Sn5C4O [R-3m] by DFT (PBEsol) → volume per atom 13.8 Å^3/atom
AgBiSb2Te4 [Fmmm] by MACE-MPA-0 (machine-learned potential) → volume per atom 31.2 Å^3/atom
InCdRbI4Br2 [C2], +0.75% biaxial strain in the (001) plane by r2SCAN meta-GGA → volume per atom 42.7 Å^3/atom
RuGe3O8 [Immm] by DFT (PBEsol) → volume per atom 9.7 Å^3/atom